{"compound": "4H SiC(11-20) on Cmc21 Si2N2O(110)", "method": "r2SCAN+rVV10 with HSE06 band edges", "ΔEv (film relative to the substrate) [eV]": 1.87, "ΔEc (film relative to the substrate) [eV]": -1.64}
{"compound": "tin dioxide (100) contacted by yttrium sesquicarbide (110)", "method": "r2SCAN+rVV10 with HSE06 band edges", "remark": "this method failed a lab check: a barrier's change between two metals on one substrate", "barrier height ΦBn [eV]": -0.48, "barrier height ΦBp [eV]": 3.34}